Calculated properties

At the AM05 level, orthorhombic Zr5In3 (space group Cmmm) shows a density of states within about 0.2 eV of the Fermi level of 0.923 states/eV per atom. According to r²SCAN, W2CoCu (space group Pmm2) (on the lattice of W2CoPt) has a density of states within about 0.2 eV of the Fermi level of 0.763 states/eV per atom, a mean Fermi velocity of 3.428 10⁵ m/s, a Drude plasma energy (mean over directions) of 4.636 eV and a resistivity times mean free path, ρλ (mean over directions) of 9.536 10⁻¹⁶ Ω m². According to DFT-LDA, monoclinic Al4Se3S2 (space group C2/m) has a density of states within about 0.2 eV of the Fermi level of 0.221 states/eV per atom. At the r²SCAN-L level, cubic ZrRuPdGa (space group F-43m) (constrained to the ZrRuCoGa lattice) shows a density of states within about 0.2 eV of the Fermi level of 0.651 states/eV per atom and a mean Fermi velocity of 3.919 10⁵ m/s.